{"compound": "Ca₃Ni₄As₄", "space_group": "I4̄3m, cubic", "method": "PBE", "volume [Å³/atom]": 18.2}